DFT results

Formula; Space group; System; Theory; Remark; Surface energy σ [J/m^2]
FeNi₅P (100) surface; P4/mmm; -; DFT-r2SCAN; -; 2.3
Cr3Si-type V₃Ge (310) surface; -; -; DFT-r2SCAN; -; 2.4
ZnGaAlS₄ (100) surface; I-4; -; DFT-r2SCAN; -; 0.7
Ho₄PdGa₁₂ (100) surface; Im-3m; -; DFT-r2SCAN; -; 1.2
alpha-AgSbS₂ (111) surface; C2/c; -; r2SCAN+rVV10; -; 0.4
chalcopyrite ZnGeSb2; I-42d; (211) surface; r2SCAN+rVV10; -; 0.7
dolomite-type SrSn(BO₃)₂ (10-17) surface; -; -; DFT-r2SCAN; -; 1.0
ordered ZnTe₀.₂Se₀.₈ (100) surface; I-4m2; -; r2SCAN+rVV10; -; 0.5
PbMgGa₂N₄ (112) surface; I-42m; -; DFT-r2SCAN; may be polar; 1.5
MnAl5; C2/m; (001) surface; DFT-r2SCAN; -; 1.0
Bi₂O₂(SO₃); P1; (20-1) face; r2SCAN+rVV10; -; 0.6
Ca₃Mg₂Ni₁₃ (10-11) surface; R-3m; -; DFT-r2SCAN; -; 1.6